Relaxed structures from a DFT study of randomly placed Ge atoms on Rh sites in Rh (Fm-3m); 5.8 per 100 lattice sites

They can include metastable forms, forms that only their symmetry keeps from distorting, and reference structures, such as a clean host or a free molecule. Many lattices were held, and may come from another functional. Learned potentials proposed many of the starting structures, and made any amorphous part.

A periodic cell (12 Ge and 196 Rh atoms), relaxed in PBEsol with the lattice free:
208
Lattice="3.7819 -9.4449 9.4619 3.7625 -7.5473 -11.3378 13.2303 5.6752 0.0108" pbc="T T T"
Rh 5.638 -7.553 -9.457
Rh 7.535 -5.667 -9.446
Rh 11.313 -5.64 -9.434
Rh 13.212 -3.773 -9.434
Rh 16.982 -3.767 -9.434
Rh 15.108 -1.877 -9.432
Rh 9.237 -3.57 -9.247
Rh 5.656 -9.436 -7.555
Rh 9.422 -9.432 -7.571
Rh 11.328 -7.569 -7.553
Rh 5.643 -5.682 -7.566
Rh 9.453 -5.67 -7.554
Rh 11.334 -3.784 -7.557
Rh 15.098 -3.778 -7.562
Rh 3.756 -7.564 -7.544
Rh 7.542 -7.535 -7.547
Rh 13.211 -5.67 -7.545
Rh 16.988 -5.666 -7.548
Rh 13.211 -1.874 -7.543
Rh 15.111 0.015 -7.542
Ge 7.457 -3.903 -7.447
Rh 5.655 -11.343 -5.672
Rh 9.422 -11.33 -5.652
Rh 11.363 -9.503 -5.688
Rh 7.544 -9.446 -5.672
Rh 5.648 -7.57 -5.669
Ge 9.454 -7.569 -5.665
Rh 13.218 -7.556 -5.672
Rh 17.007 -7.526 -5.661
Rh 3.77 -5.668 -5.665
Rh 11.334 -5.659 -5.659
Rh 1.894 -3.766 -5.66
Rh 9.438 -3.781 -5.665
Rh 13.228 -3.773 -5.662
Rh 16.998 -3.775 -5.663
Rh 7.582 -1.901 -5.685
Rh 15.103 -1.891 -5.661
Rh 13.23 0.021 -5.653
Rh 7.537 -5.699 -5.632
Rh 15.107 -5.652 -5.647
Rh 5.632 -3.772 -5.638
Rh 11.363 -1.884 -5.642
Rh 9.441 -13.222 -3.77
Rh 7.527 -11.314 -3.782
Ge 5.636 -9.431 -3.772
Rh 9.432 -9.43 -3.792
Rh 13.226 -9.418 -3.754
Rh 17.005 -9.42 -3.767
Rh 7.534 -7.559 -3.753
Rh 15.103 -7.553 -3.766
Rh 3.764 -7.55 -3.771
Rh 11.311 -7.542 -3.806
Rh 18.892 -7.548 -3.762
Rh 5.659 -5.665 -3.775
Rh 13.223 -5.664 -3.769
Rh 17.001 -5.655 -3.762
Rh 9.444 -5.648 -3.766
Rh 3.757 -3.778 -3.77
Rh 7.548 -3.769 -3.776
Rh 11.335 -3.781 -3.763
Rh 15.113 -3.773 -3.77
Rh 5.663 -1.867 -3.764
Rh 9.446 -1.886 -3.779
Rh 13.241 -1.876 -3.754
Rh 7.547 0.01 -3.771
Rh 11.332 0.018 -3.771
Ge 15.122 0 -3.769
Rh 13.229 1.903 -3.765
Rh 11.331 -11.328 -3.75
Rh 15.132 -11.33 -3.744
Rh 9.422 -15.102 -1.875
Rh 7.538 -13.217 -1.885
Rh 11.322 -13.232 -1.878
Rh 5.668 -11.33 -1.884
Rh 9.405 -11.33 -1.893
Rh 13.224 -11.322 -1.878
Ge 16.998 -11.323 -1.856
Rh 7.551 -9.43 -1.879
Rh 11.324 -9.406 -1.911
Rh 15.115 -9.425 -1.883
Rh 18.884 -9.432 -1.867
Rh 5.65 -7.549 -1.867
Rh 9.44 -7.538 -1.888
Rh 13.226 -7.521 -1.878
Rh 17 -7.545 -1.868
Rh 3.764 -5.668 -1.879
Rh 7.542 -5.66 -1.881
Rh 11.346 -5.682 -1.891
Rh 15.118 -5.647 -1.877
Rh 1.89 -3.757 -1.893
Rh 5.654 -3.78 -1.883
Rh 9.447 -3.773 -1.88
Rh 13.209 -3.774 -1.874
Rh 17.004 -3.767 -1.865
Rh 3.783 -1.881 -1.886
Ge 7.56 -1.878 -1.88
Rh 11.34 -1.876 -1.887
Rh 15.109 -1.891 -1.868
Rh 5.654 0.032 -1.88
Rh 9.457 0.018 -1.885
Rh 13.212 0.013 -1.874
Rh 11.352 1.912 -1.875
Rh 13.22 3.785 -1.884
Rh 15.087 -13.225 -1.846
Ge 11.246 -11.22 -0.123
Rh 7.535 -15.118 0.013
Rh 9.427 -13.219 0.011
Rh 7.558 -11.324 0.009
Rh 15.12 -11.308 0.007
Rh 5.675 -9.448 0.016
Rh 9.43 -9.409 0.014
Rh 13.238 -9.411 0.008
Rh 17.009 -9.424 0.031
Rh 3.779 -7.564 0.004
Rh 7.543 -7.546 0.001
Rh 11.337 -7.549 0.017
Ge 15.109 -7.55 0.008
Rh 18.898 -7.546 0.03
Rh 5.667 -5.66 0.022
Rh 9.454 -5.661 0.006
Rh 13.224 -5.664 0.017
Rh 17.01 -5.653 0.02
Rh 3.757 -3.782 -0.007
Rh 7.558 -3.771 0.007
Rh 11.333 -3.775 0.006
Rh 15.103 -3.774 0.032
Rh 1.887 -1.883 0.003
Rh 5.665 -1.881 -0.006
Rh 9.461 -1.888 0.002
Rh 13.22 -1.885 0.012
Rh 0.005 -0.003 -0.005
Rh 3.781 0.01 -0.001
Rh 7.551 0.014 0.002
Rh 11.331 0.009 0.022
Ge 15.106 0.01 0.021
Rh 5.662 1.907 0.042
Rh 9.446 1.898 0.013
Rh 13.24 1.89 0.012
Rh 11.332 3.796 0.007
Rh 7.556 -13.22 1.905
Rh 9.479 -11.363 1.885
Rh 5.681 -11.319 1.903
Rh 11.367 -9.481 1.876
Rh 7.564 -9.431 1.907
Rh 15.144 -9.395 1.916
Rh 5.672 -7.562 1.906
Rh 9.451 -7.546 1.906
Rh 13.221 -7.546 1.911
Rh 17.031 -7.521 1.928
Rh 3.779 -5.673 1.888
Rh 7.555 -5.68 1.893
Rh 11.33 -5.664 1.918
Rh 15.119 -5.657 1.908
Rh 1.892 -3.769 1.901
Rh 5.648 -3.787 1.863
Rh 9.452 -3.774 1.891
Rh 13.228 -3.775 1.903
Rh 17.011 -3.769 1.909
Rh 3.771 -1.879 1.899
Rh 7.557 -1.878 1.881
Rh 11.338 -1.882 1.912
Rh 15.116 -1.883 1.909
Rh 5.669 0.008 1.886
Rh 9.46 0.009 1.883
Rh 13.226 0.004 1.903
Rh 11.341 1.898 1.896
Ge 13.369 -11.218 1.995
Ge 7.476 -3.773 3.699
Rh 7.566 -11.323 3.789
Rh 5.665 -9.444 3.794
Rh 9.465 -9.447 3.781
Rh 13.235 -9.399 3.831
Rh 3.774 -7.561 3.78
Rh 7.566 -7.54 3.79
Rh 11.331 -7.542 3.796
Rh 15.123 -7.534 3.803
Rh 5.659 -5.673 3.79
Rh 13.228 -5.662 3.797
Rh 17.005 -5.657 3.799
Rh 9.424 -5.616 3.816
Rh 3.785 -3.782 3.78
Rh 11.347 -3.769 3.789
Rh 15.119 -3.767 3.811
Rh 9.446 -1.9 3.785
Rh 13.217 -1.876 3.79
Rh 11.332 0.013 3.796
Rh 15.125 -0.002 3.776
Rh 5.679 -11.321 5.67
Rh 7.563 -9.423 5.679
Rh 5.665 -7.555 5.676
Rh 13.236 -7.55 5.695
Rh 9.451 -7.543 5.672
Rh 3.776 -5.675 5.676
Rh 11.349 -5.674 5.688
Rh 7.563 -5.642 5.67
Rh 15.113 -5.643 5.695
Rh 13.228 -3.773 5.688
Rh 17.02 -3.765 5.685
Rh 11.351 -1.876 5.685
Rh 15.117 -1.883 5.673
Ge 9.544 -3.773 5.785
Rh 5.668 -9.449 7.565
Rh 3.784 -7.555 7.566
Rh 11.341 -7.556 7.583
Rh 7.543 -7.544 7.568
Rh 9.456 -5.688 7.589
Rh 13.228 -5.672 7.584
Rh 15.118 -3.762 7.578

A periodic cell (12 Ge and 196 Rh atoms), relaxed in PBEsol with the lattice free:
208
Lattice="3.78 -7.5496 -11.3319 -11.3541 3.7705 -7.5564 7.574 11.3299 -3.7761" pbc="T T T"
Rh 0.001 7.55 -22.652
Rh -1.87 3.779 -20.79
Rh -0.002 5.653 -20.768
Ge -3.87 3.765 -18.968
Rh -5.696 -1.859 -18.935
Rh -3.753 0.012 -18.888
Rh -1.904 1.931 -18.871
Rh 0.017 3.785 -18.891
Rh -1.9 5.63 -18.872
Rh 1.893 5.678 -18.909
Rh 0.005 7.554 -18.885
Rh -5.673 -3.776 -17.008
Rh -7.563 -1.887 -17.004
Rh -3.782 -1.871 -17.008
Rh -5.693 0.002 -17.012
Rh -1.879 0.014 -16.992
Rh -3.773 1.913 -17.015
Rh 0.013 1.884 -16.995
Rh 3.754 1.904 -17.008
Rh 1.894 3.788 -17.002
Rh 5.668 3.768 -16.989
Rh -3.768 5.631 -17.011
Rh 0.01 5.676 -16.997
Rh 3.787 5.654 -16.999
Rh -1.892 7.538 -17.001
Rh 1.913 7.547 -16.997
Ge 0.005 9.453 -16.998
Rh -1.887 11.317 -17.005
Ge -1.799 3.773 -16.91
Rh -3.787 -3.779 -15.116
Ge -0.009 -3.771 -15.108
Rh -5.675 -1.898 -15.122
Rh -1.908 -1.883 -15.114
Rh 1.877 -1.899 -15.103
Rh -7.572 -0.007 -15.113
Rh -3.798 0.004 -15.123
Rh -0.013 0.002 -15.112
Rh 3.758 0.002 -15.115
Rh -5.669 1.877 -15.116
Rh -1.893 1.877 -15.089
Rh 1.882 1.891 -15.104
Rh 7.539 3.721 -15.142
Rh -3.783 3.771 -15.098
Rh 0.022 3.781 -15.083
Rh 3.769 3.791 -15.106
Rh -1.881 5.671 -15.094
Rh 1.885 5.675 -15.098
Rh 5.683 5.66 -15.103
Rh -3.779 7.535 -15.115
Rh 0.011 7.552 -15.106
Rh 3.781 7.55 -15.098
Rh -1.891 9.432 -15.113
Rh 1.901 9.44 -15.11
Ge 5.567 1.88 -15.012
Rh -0.014 -5.68 -13.213
Rh -1.909 -3.785 -13.22
Rh 1.871 -3.783 -13.212
Rh -3.8 -1.884 -13.227
Rh -0.019 -1.89 -13.215
Rh 3.759 -1.877 -13.213
Rh -5.667 -0.003 -13.218
Rh -1.897 -0.018 -13.209
Rh 1.865 0.001 -13.218
Rh 5.645 -0.022 -13.226
Rh -7.57 1.875 -13.221
Rh -3.778 1.881 -13.223
Rh 0.005 1.885 -13.213
Rh 3.744 1.891 -13.184
Rh 7.576 1.904 -13.222
Rh -5.678 3.775 -13.217
Rh -1.908 3.774 -13.226
Rh 1.898 3.78 -13.204
Rh 5.667 3.776 -13.212
Rh 9.464 3.777 -13.223
Rh -3.776 5.66 -13.216
Rh 0.001 5.666 -13.209
Rh 3.782 5.663 -13.214
Rh 7.55 5.656 -13.223
Rh -5.639 7.55 -13.233
Rh -1.893 7.561 -13.215
Rh 1.902 7.552 -13.221
Rh 5.664 7.553 -13.217
Rh -3.78 9.416 -13.225
Rh 0.01 9.435 -13.221
Rh 3.796 9.438 -13.204
Rh -1.898 11.315 -13.216
Rh 7.576 7.55 -11.351
Rh 1.876 -5.67 -11.311
Rh -0.017 -3.784 -11.329
Rh 3.771 -3.794 -11.348
Rh -1.903 -1.89 -11.334
Rh 1.879 -1.888 -11.332
Rh 5.665 -1.917 -11.321
Rh -7.569 0 -11.327
Rh -3.78 -0.006 -11.325
Rh -0.017 0.008 -11.317
Ge 3.77 0.004 -11.309
Rh -9.471 1.877 -11.347
Rh -5.667 1.879 -11.327
Rh -1.899 1.891 -11.333
Rh 1.864 1.901 -11.307
Rh 5.67 1.9 -11.342
Rh -7.552 3.778 -11.345
Rh -3.784 3.777 -11.334
Rh -0.015 3.789 -11.337
Rh 3.767 3.787 -11.32
Rh 7.583 3.764 -11.335
Rh -5.665 5.665 -11.33
Rh -1.882 5.663 -11.328
Rh 1.897 5.654 -11.322
Rh 5.684 5.655 -11.328
Rh 9.448 5.65 -11.34
Rh 3.783 7.547 -11.323
Rh -3.78 7.552 -11.326
Rh 0.008 7.55 -11.334
Rh -5.655 9.442 -11.343
Rh -1.877 9.436 -11.337
Rh 1.895 9.437 -11.33
Rh -3.765 11.325 -11.328
Rh 0.007 11.327 -11.335
Rh -1.882 13.213 -11.33
Ge -7.583 1.884 -9.461
Rh -9.455 3.759 -9.454
Rh -5.661 7.549 -9.452
Rh 5.679 7.533 -9.456
Rh 3.788 9.448 -9.45
Rh -1.877 11.319 -9.455
Rh 0.011 13.216 -9.454
Rh 1.882 -3.78 -9.445
Rh -0.003 -1.894 -9.446
Rh 3.778 -1.874 -9.447
Rh -5.675 -0.004 -9.444
Rh -1.898 0.001 -9.445
Rh 1.875 0.004 -9.431
Rh 5.693 0.011 -9.426
Rh -3.789 1.889 -9.441
Rh -0.007 1.891 -9.445
Rh 3.783 1.884 -9.446
Rh -5.658 3.77 -9.433
Rh -1.897 3.778 -9.438
Rh 1.879 3.79 -9.422
Rh 5.68 3.767 -9.44
Rh -7.549 5.652 -9.446
Rh -3.777 5.666 -9.437
Rh -0.008 5.67 -9.449
Rh 3.798 5.654 -9.438
Rh 7.581 5.662 -9.448
Rh -1.895 7.545 -9.446
Rh 1.895 7.542 -9.438
Rh -3.772 9.435 -9.429
Rh 0.003 9.423 -9.442
Rh 1.888 11.328 -9.449
Rh -1.897 -1.896 -7.559
Rh 1.881 -1.893 -7.553
Rh -3.786 -0.014 -7.555
Rh 3.78 -0.005 -7.554
Rh -5.673 1.885 -7.554
Rh -1.894 1.888 -7.56
Rh 5.675 1.889 -7.561
Rh -7.572 3.781 -7.57
Rh 0.001 3.777 -7.561
Rh -1.893 5.672 -7.554
Rh 5.69 5.667 -7.557
Rh 3.79 7.542 -7.563
Rh -3.779 7.562 -7.56
Rh 0.003 7.55 -7.55
Rh 7.573 7.552 -7.562
Rh -1.893 9.44 -7.568
Rh 1.89 9.44 -7.561
Rh 5.7 9.43 -7.583
Rh -0.005 11.323 -7.562
Rh 3.788 11.33 -7.571
Rh -0.011 0.003 -7.549
Rh 1.883 1.893 -7.547
Rh -3.782 3.774 -7.549
Rh 3.788 3.781 -7.541
Rh -5.681 5.671 -7.543
Rh 1.888 5.672 -7.543
Ge 3.876 9.446 -5.753
Rh -0.009 -1.905 -5.696
Rh -1.878 -0.001 -5.683
Ge 1.909 0.018 -5.651
Rh -3.785 1.895 -5.681
Rh 3.797 1.905 -5.667
Rh -5.678 3.778 -5.666
Rh -1.885 3.786 -5.673
Rh 1.875 3.773 -5.655
Rh -3.782 5.661 -5.671
Rh -0.011 5.668 -5.663
Ge 3.779 5.656 -5.671
Rh -1.884 7.541 -5.661
Rh 5.706 7.553 -5.664
Rh 7.59 9.446 -5.676
Rh 5.678 11.323 -5.67
Rh -0.007 1.891 -5.648
Rh 1.902 7.621 -5.648
Rh 0.006 -0.01 -3.805
Rh -5.678 1.881 -3.79
Rh -1.919 1.879 -3.801
Rh 3.817 3.783 -3.792
Rh 1.898 5.695 -3.804
Rh 3.787 7.585 -3.784
Rh 5.703 9.442 -3.768
Rh 1.891 1.921 -3.747
Rh 0.003 3.754 -3.724
Ge -0.075 1.794 -1.896
Ge 1.987 3.863 -1.907
Rh 3.809 5.684 -1.911

A periodic cell (12 Ge and 196 Rh atoms), relaxed in PBEsol with the lattice free:
208
Lattice="0.0087 7.5506 11.3451 0.0069 -11.3292 7.5656 15.1186 -0.0009 0.0123" pbc="T T T"
Rh 3.8 -1.882 1.899
Rh 7.566 -1.876 1.898
Ge 11.35 -1.889 1.899
Rh 15.115 -1.879 1.901
Rh 1.889 0.006 1.891
Rh 5.679 0.019 1.887
Rh 9.455 0.018 1.898
Rh 13.23 0 1.903
Rh 1.896 -5.658 3.781
Rh 5.671 -5.661 3.786
Rh 9.454 -5.656 3.796
Rh 13.231 -5.658 3.803
Rh 3.788 -3.772 3.769
Rh 7.561 -3.771 3.774
Rh 11.344 -3.775 3.79
Rh 15.118 -3.783 3.786
Rh 1.892 -1.887 3.77
Rh 5.67 -1.882 3.771
Rh 9.46 -1.888 3.787
Rh 13.236 -1.888 3.788
Rh 3.793 -0.005 3.794
Rh 7.556 0.006 3.796
Rh 11.344 -0.003 3.8
Rh 15.119 0.011 3.804
Rh 1.901 1.867 3.794
Rh 5.679 1.889 3.779
Rh 9.457 1.877 3.806
Rh 13.221 1.876 3.801
Rh 5.647 -7.554 5.644
Rh 3.792 -5.675 5.644
Rh 1.893 -7.556 5.66
Rh 9.47 -7.557 5.675
Rh 13.241 -7.556 5.677
Rh 0.011 -5.665 5.669
Rh 7.556 -5.665 5.665
Rh 11.327 -5.669 5.689
Rh 1.905 -3.784 5.653
Rh 5.669 -3.775 5.669
Rh 9.445 -3.787 5.663
Rh 13.231 -3.776 5.678
Rh 3.781 -1.888 5.67
Rh 7.552 -1.889 5.669
Rh 11.343 -1.905 5.681
Ge 15.115 -1.884 5.668
Rh 1.885 -0.016 5.693
Rh 5.667 -0.001 5.661
Rh 9.459 -0.011 5.684
Rh 13.225 -0.003 5.681
Rh 0.005 1.867 5.692
Rh 3.784 1.887 5.675
Rh 7.564 1.888 5.674
Rh 11.338 1.903 5.694
Rh 1.91 3.77 5.681
Rh 5.665 3.765 5.681
Rh 13.237 3.766 5.716
Ge 7.475 -7.539 7.485
Rh 1.91 -5.665 7.542
Rh 0.019 -3.733 7.523
Rh 7.579 -11.323 7.567
Rh 11.345 -11.317 7.573
Rh 1.9 -9.438 7.563
Rh 5.662 -9.445 7.56
Rh 9.443 -9.421 7.576
Rh 13.246 -9.441 7.571
Ge 3.755 -7.564 7.595
Rh 11.356 -7.555 7.565
Rh 15.121 -7.563 7.578
Rh 5.658 -5.661 7.562
Rh 9.427 -5.708 7.604
Rh 13.229 -5.654 7.556
Ge 3.785 -3.785 7.567
Rh 7.574 -3.786 7.567
Rh 11.34 -3.785 7.572
Rh 1.919 -1.893 7.569
Rh 5.678 -1.902 7.561
Rh 9.443 -1.91 7.55
Rh 13.219 -1.899 7.573
Rh 3.793 -0.004 7.568
Rh 7.543 -0.002 7.551
Rh 11.351 0.001 7.562
Rh 15.116 -0.007 7.588
Rh 1.902 1.887 7.569
Rh 5.68 1.886 7.564
Rh 9.435 1.888 7.557
Rh 13.23 1.884 7.589
Rh 3.798 3.77 7.569
Rh 7.564 3.775 7.565
Rh 11.334 3.759 7.579
Rh 15.119 3.77 7.572
Rh 7.589 -9.388 9.439
Ge 0.01 -5.554 9.355
Rh 0.008 -1.888 9.449
Ge 9.373 -0.01 9.377
Rh 7.555 5.657 9.447
Rh 3.783 -9.458 9.468
Rh 0.011 -9.435 9.46
Rh 11.364 -9.448 9.463
Rh 5.671 -7.557 9.478
Ge 9.552 -7.55 9.55
Rh 1.867 -7.54 9.48
Rh 13.263 -7.533 9.478
Rh 3.776 -5.667 9.475
Rh 7.563 -5.675 9.467
Rh 11.382 -5.644 9.47
Rh 1.912 -3.761 9.458
Rh 5.672 -3.795 9.46
Rh 9.459 -3.782 9.468
Rh 13.243 -3.769 9.466
Rh 3.819 -1.888 9.474
Rh 7.555 -1.904 9.457
Rh 11.315 -1.841 9.483
Ge 1.901 0.001 9.463
Rh 5.675 -0.003 9.464
Rh 13.238 -0.004 9.456
Rh 11.31 1.826 9.49
Rh 3.799 1.882 9.461
Rh 7.553 1.894 9.461
Rh 15.122 1.899 9.475
Rh 1.904 3.775 9.451
Rh 5.671 3.787 9.452
Rh 9.461 3.765 9.46
Rh 13.229 3.778 9.473
Rh 3.791 5.658 9.457
Rh 11.347 5.65 9.461
Ge 15.109 5.651 9.483
Rh 1.855 -5.681 11.345
Rh 1.902 -1.883 11.35
Rh 9.479 -1.874 11.346
Rh 1.904 1.889 11.347
Rh 9.458 1.869 11.349
Rh 0.012 3.774 11.347
Rh 7.568 3.779 11.346
Rh 3.779 7.542 11.346
Rh 15.126 7.536 11.343
Ge 0.012 -7.638 11.415
Rh 3.776 -7.552 11.363
Rh 7.568 -7.545 11.365
Rh 11.384 -7.55 11.369
Rh 5.676 -5.662 11.359
Rh 9.479 -5.653 11.375
Rh 13.272 -5.684 11.359
Rh 0.014 -3.771 11.361
Rh 3.784 -3.772 11.361
Rh 7.572 -3.781 11.361
Rh 11.351 -3.766 11.36
Rh 5.68 -1.897 11.359
Rh 13.245 -1.889 11.361
Rh 3.801 0.003 11.356
Rh 7.565 -0.01 11.352
Ge 11.429 -0.001 11.448
Rh 15.123 -0.003 11.37
Rh 5.683 1.897 11.351
Rh 13.244 1.89 11.363
Rh 3.791 3.775 11.352
Rh 11.337 3.759 11.353
Rh 1.905 5.66 11.354
Rh 5.684 5.667 11.358
Rh 9.454 5.668 11.353
Rh 13.222 5.664 11.37
Rh 9.457 -7.545 13.232
Rh 3.796 -5.657 13.242
Rh 1.9 -3.789 13.243
Rh 5.684 -3.775 13.24
Rh 13.245 -3.781 13.243
Rh 0.012 -1.884 13.242
Rh 3.786 -1.895 13.235
Rh 7.575 -1.897 13.237
Rh 1.9 0.003 13.246
Rh 0.015 1.872 13.239
Rh 3.791 1.888 13.232
Rh 7.569 1.882 13.239
Rh 1.9 3.785 13.241
Rh 5.689 3.77 13.235
Rh 9.451 3.773 13.246
Rh 0.011 -5.663 13.261
Rh 7.567 -5.661 13.251
Rh 11.353 -5.664 13.253
Rh 9.458 -3.767 13.255
Rh 11.355 -1.901 13.262
Rh 5.694 0.001 13.253
Rh 9.448 -0.002 13.257
Rh 13.249 -0.001 13.292
Rh 11.35 1.895 13.255
Rh 13.242 3.764 13.251
Rh 1.908 -5.664 15.128
Rh 5.68 -5.663 15.127
Rh 9.468 -5.659 15.131
Rh 13.237 -5.662 15.146
Rh 0.012 -3.773 15.139
Rh 3.794 -3.782 15.128
Rh 7.567 -3.78 15.134
Rh 11.358 -3.784 15.149
Rh 1.906 -1.9 15.126
Rh 5.681 -1.901 15.13
Rh 9.46 -1.902 15.135
Rh 13.24 -1.9 15.14
Rh 0.02 -0.004 15.135
Rh 3.789 -0.015 15.092
Rh 7.571 -0.004 15.13
Rh 11.357 -0.002 15.135
Rh 1.913 -3.782 17.019
Rh 5.678 -3.775 17.025
Rh 9.464 -3.785 17.027
Rh 13.234 -3.778 17.037
Rh 0.017 -1.907 17.011
Rh 3.795 -1.884 17.013
Rh 7.568 -1.893 17.015
Rh 11.348 -1.883 17.02
